Calculations on a-Al2O3/a-SiO2 interface with a nearby oxygen vacancy (2.1 Å from interface 2 in a-Al2O3, coordinated by 3 Al) with r2SCAN (remark: one site in one model; a metastable level in HSE06; the glass itself may hold the carrier; the same calculation in HSE06 missed its lab check) yield a transition level above valence band of amorphous Al2O3 (0/-1) of 4.24 eV and a transition level above valence band of amorphous Al2O3 (-1/-2) of 4.34 eV.